| Crystal | Symmetry | Case | Theory | Remark | Result |
|---|---|---|---|---|---|
| FrYPo2 | P6_3/mmc | neutral Va_Po center, simulation box of 32 atoms | r2SCAN | - | mean radial displacement of the defect's first coordination shell (positive outward) 0.086 Å; maximum host-atom displacement Δr_max 0.088 Å |
| Ta2Mo2S5Se3 | P3m1 | Sb_Ta center (next to 3 S and 3 Se), substitution level 1/6 | MS1 | - | DOS near EF (about ±0.4 eV) 0.321 states/eV per atom |
| SrRhAs | P6_3/mmc | neutral Va_As center, 24-atom simulation cell, with respect to the elemental phases | SCAN+rVV10 | doubtful: it includes the strain energy of another functional's geometry | E_form 3.34 eV |
| La5P4S(110) surface | I4/mmm | 11.9 Å thick film | r2SCAN | - | E_surf 0.67 J/m² |
| Hg4SSeTe2 | I-42m | neutral Hg vacancy, 32-atom cell, from the pure elements | HSE06 | doubtful: it includes the strain energy of another functional's geometry | E_form 2.33 eV |
| TaCo5 | Cmmm | Hf_Ta center, substitution level 1/6 | PBEsol | - | DOS near EF (about ±0.4 eV) 1.097 states/eV per atom; electron spin polarization in an energy window around EF -34.35 %; total spin moment ms of the cell 28.91 μ_B; highest spin magnetic moment among all atomic sites 1.296 μ_B |
| delafossite ScCuO2 | R-3m | Al substituting for Cu, 1 in 7 | r2SCAN+rVV10 | - | substitution energy E_sub -0.69 eV |
| CaPtGa2 | - | (010)-oriented slab, approx. thickness 10 Å, Sr instead of the outermost Ca | HISS | - | calculated Eg 0.00 eV |
| Ba3Au2Zn2As4 | P-3m1 | - | HSE06 | - | calculated occupied-unoccupied gap 0.068 eV |
| V3Mo2Rh | P4/mmm | neutral Va_V center (next to 4 Mo, 4 Rh and 6 V), 24-atom simulation cell, with respect to the elemental phases | PET-MAD-S 1.6 (machine-learned potential) | - | E_form 2.71 eV |
| Pd3CuZn(001) surface | Cmcm | 4.0 Å thick film | PBEsol | - | DOS near EF (about ±0.2 eV) 0.792 states/eV per atom |
| Cs3F2Cl(10-10) surface | P-3m1 | 7.6 Å thick film | r2SCAN | - | E_surf 0.33 J/m² |
| KPb2C2O6F | P6_3/mmc | 2D sheet, 2 monolayers | TASK | - | conduction band minimum below the vacuum level 0.80 eV |
| L12 TiAl3 | Pm-3m | W substituting for Ti, 25% W | LDA | - | DOS near EF (about ±0.4 eV) 0.641 states/eV per atom |
| FeCoGa | I4mm | - | MACE-MPA-0 (machine-learned potential) | - | K0 157 GPa |
| Zn3P2O8 | P-1 | - | SCAN+rVV10 | - | directional harmonic mean hole mass ⟨1/mh*⟩⁻¹ 1.710 m_0 |